Computed values

Q: What does LDA (VWN) give for BaSn2S3 in I4/mmm?
A: The CBM effective mass is 0.14 m0.

Q: What does LDA give for Pd3NiCo2Fe6 in C2/m (remark: doubtful: it includes the strain energy of another functional's geometry)?
A: The formation energy referenced to the Cmmm phases of Fe2NiPd and Fe2CoPd is 1.185 meV/atom.

Task: estimate the r2SCAN+rVV10 result for Rh2Pt in P-3m1.
Answer: electronic density of states near the Fermi level (within about 0.2 eV) 1.523 states/eV per atom and mean Fermi speed 4.146 10⁵ m/s

Experimentally, ZnWO4 (wolframite, P2/c) has a highest zone-centre phonon of 906.9 cm⁻¹ (298 K, highest Raman-active mode, Ag; infrared modes not listed, Raman spectroscopy).
Q: What does r2SCAN+rVV10 give for zinc tungstate (ZnWO4) in C2/c (remark: without LO-TO splitting)?
A: The top zone-centre optical mode is 914 1/cm.